We ran GGA-PBEsol on monoclinic BaUTe4 [C2/m, monoclinic] and found that its atomic volume is 32.7 A^3/atom.
We ran PET-OMat-S (machine-learned potential) on IrRhCo2 [I-4m2] and found that its atomic volume is 12.5 A^3/atom.